{"formula": "Bi2SF4", "sg": "R3m, no. 160", "xc": "r²SCAN+rVV10", "calculated density [g/cm^3]": 8.10, "energy relative to competing phases [meV atom⁻¹]": 60, "atomisation energy per atom [eV/atom]": 3.73}
{"formula": "Tl2HgS4", "sg": "I-42m, no. 121", "xc": "r²SCAN+rVV10", "calculated density [g/cm^3]": 6.73, "atomisation energy per atom [eV/atom]": 2.73}
{"formula": "CuBS2", "sg": "Pmc21, no. 26", "xc": "DFT-r2SCAN", "calculated density [g/cm^3]": 4.06, "energy relative to competing phases [meV atom⁻¹]": 44}
{"formula": "SnSi7N10", "sg": "P21/m, no. 11", "xc": "DFT-r2SCAN", "calculated density [g/cm^3]": 3.37, "energy relative to competing phases [meV atom⁻¹]": 67, "atomisation energy per atom [eV/atom]": 5.75}
{"formula": "BaWO3F2", "sg": "P21, no. 4", "xc": "DFT-r2SCAN", "calculated density [g/cm^3]": 5.86, "energy relative to competing phases [meV atom⁻¹]": 30, "atomisation energy per atom [eV/atom]": 6.00}
{"formula": "Ra8Sn3Bi", "sg": "Pm-3m", "xc": "DFT-r2SCAN", "calculated density [g/cm^3]": 6.08, "energy relative to competing phases [meV atom⁻¹]": 33, "atomisation energy per atom [eV/atom]": 2.64, "D(E_F) [per eV per atom]": 0.37}
{"formula": "ScTiB4", "sg": "P6/mmm, no. 191", "xc": "DFT-r2SCAN", "calculated density [g/cm^3]": 4.07, "energy relative to competing phases [meV atom⁻¹]": 2, "atomisation energy per atom [eV/atom]": 6.57, "D(E_F) [per eV per atom]": 0.24}
{"formula": "BaAl4SnTe8", "sg": "C2", "xc": "DFT-r2SCAN", "calculated density [g/cm^3]": 4.72, "energy relative to competing phases [meV atom⁻¹]": 25, "atomisation energy per atom [eV/atom]": 3.46}
{"formula": "cuprite (cuprous oxide)", "measured": "density 6 g/cm³ (cubic, 298 K), cohesive energy 3.8 eV per atom (heat of atomization of crystalline solid)", "xc": "DFT-r2SCAN", "calculated density [g/cm^3]": 6.21, "energy relative to competing phases [meV atom⁻¹]": 27, "atomisation energy per atom [eV/atom]": 4.03}
{"formula": "SrPbCu4O4", "sg": "P21/c, no. 14", "xc": "r²SCAN+U", "calculated density [g/cm^3]": 6.61, "energy relative to competing phases [meV atom⁻¹]": 35}
{"formula": "CaBeSiO4", "sg": "Cc, no. 9", "xc": "DFT-r2SCAN", "calculated density [g/cm^3]": 3.05, "energy relative to competing phases [meV atom⁻¹]": 19, "atomisation energy per atom [eV/atom]": 6.31}
{"formula": "Fe3Zn", "sg": "Fm-3m, no. 225", "xc": "DFT-r2SCAN", "calculated density [g/cm^3]": 7.96, "energy relative to competing phases [meV atom⁻¹]": 55, "atomisation energy per atom [eV/atom]": 3.82, "D(E_F) [per eV per atom]": 0.37}
{"formula": "Sn2MoS2", "sg": "P-6m2, no. 187", "xc": "vdW-DF-cx", "calculated density [g/cm^3]": 6.11, "energy relative to competing phases [meV atom⁻¹]": 81, "D(E_F) [per eV per atom]": 0.33}
{"formula": "InPb2Bi2", "sg": "I4/mmm", "xc": "DFT-r2SCAN", "calculated density [g/cm^3]": 10.28, "atomisation energy per atom [eV/atom]": 2.43, "D(E_F) [per eV per atom]": 0.542}
{"formula": "Sr2AgSb", "sg": "Fm-3m, no. 225", "xc": "r²SCAN+rVV10", "calculated density [g/cm^3]": 5.49, "energy relative to competing phases [meV atom⁻¹]": 85, "atomisation energy per atom [eV/atom]": 3.26}
{"formula": "antiperovskite Na3HSe", "xc": "DFT-r2SCAN", "calculated density [g/cm^3]": 2.72, "energy relative to competing phases [meV atom⁻¹]": 24, "atomisation energy per atom [eV/atom]": 2.47}
{"formula": "Os2TiAl", "sg": "Fm-3m, no. 225", "xc": "DFT-PBEsol", "calculated density [g/cm^3]": 13.58, "energy relative to competing phases [meV atom⁻¹]": 2, "D(E_F) [per eV per atom]": 0.66}
{"formula": "SrFe2O4", "sg": "Pnma, no. 62", "xc": "DFT-r2SCAN", "calculated density [g/cm^3]": 5.54, "energy relative to competing phases [meV atom⁻¹]": 99, "atomisation energy per atom [eV/atom]": 5.28}
{"formula": "TcGe", "sg": "Pnma", "xc": "DFT-r2SCAN", "calculated density [g/cm^3]": 9.35, "atomisation energy per atom [eV/atom]": 5.16, "D(E_F) [per eV per atom]": 0.53}
{"formula": "BeCd2ZnAs8", "sg": "C222, no. 21", "xc": "r²SCAN+rVV10", "calculated density [g/cm^3]": 5.65, "energy relative to competing phases [meV atom⁻¹]": 76, "atomisation energy per atom [eV/atom]": 2.83}
{"formula": "α-arsenic telluride", "sg": "C2/m, no. 12", "measured": "density 6.25 g/cm³ (monoclinic)", "xc": "rev-vdW-DF2", "calculated density [g/cm^3]": 6.15, "energy relative to competing phases [meV atom⁻¹]": -11}
{"formula": "KBaYWO6", "sg": "P42/mmc, no. 131", "xc": "r²SCAN+rVV10", "calculated density [g/cm^3]": 6.29, "energy relative to competing phases [meV atom⁻¹]": -18, "atomisation energy per atom [eV/atom]": 6.35}
{"formula": "CoCrB2O6", "sg": "C2/c", "xc": "r²SCAN+U", "calculated density [g/cm^3]": 4.89, "energy relative to competing phases [meV atom⁻¹]": 61}
{"formula": "Pd2CuSn4", "sg": "R-3m, no. 166", "xc": "DFT-r2SCAN", "calculated density [g/cm^3]": 8.58, "energy relative to competing phases [meV atom⁻¹]": 26, "atomisation energy per atom [eV/atom]": 3.85, "D(E_F) [per eV per atom]": 0.38}
{"formula": "Ti3CN", "sg": "R3m, no. 160", "xc": "DFT-PBEsol", "calculated density [g/cm^3]": 4.97, "energy relative to competing phases [meV atom⁻¹]": 75, "D(E_F) [per eV per atom]": 0.69}
{"formula": "CaY3Si8", "sg": "P6/mmm, no. 191", "xc": "DFT-PBEsol", "calculated density [g/cm^3]": 3.91, "energy relative to competing phases [meV atom⁻¹]": 72, "D(E_F) [per eV per atom]": 0.55}
{"formula": "InTaO3", "sg": "R3m, no. 160", "xc": "DFT-r2SCAN", "calculated density [g/cm^3]": 7.70, "atomisation energy per atom [eV/atom]": 6.22}
{"formula": "Nb9Bi", "sg": "P4/nmm, no. 129", "xc": "DFT-r2SCAN", "calculated density [g/cm^3]": 8.93, "energy relative to competing phases [meV atom⁻¹]": 22, "atomisation energy per atom [eV/atom]": 6.02, "D(E_F) [per eV per atom]": 1.27}
{"formula": "CsGe2Cl5", "sg": "Pmn21, no. 31", "xc": "r²SCAN+rVV10", "calculated density [g/cm^3]": 3.11, "energy relative to competing phases [meV atom⁻¹]": 17, "atomisation energy per atom [eV/atom]": 3.28}
{"formula": "chalcopyrite-type NaPN2", "xc": "DFT-r2SCAN", "calculated density [g/cm^3]": 3.17, "energy relative to competing phases [meV atom⁻¹]": -210, "atomisation energy per atom [eV/atom]": 4.31}
{"formula": "Nb2Be3Si", "sg": "R-3m, no. 166", "xc": "DFT-r2SCAN", "calculated density [g/cm^3]": 5.54, "energy relative to competing phases [meV atom⁻¹]": -17, "atomisation energy per atom [eV/atom]": 5.30, "D(E_F) [per eV per atom]": 0.09}
{"formula": "InTi3N2", "sg": "P63/mmc, no. 194", "xc": "DFT-r2SCAN", "calculated density [g/cm^3]": 6.25, "energy relative to competing phases [meV atom⁻¹]": 19, "atomisation energy per atom [eV/atom]": 5.78, "D(E_F) [per eV per atom]": 0.54}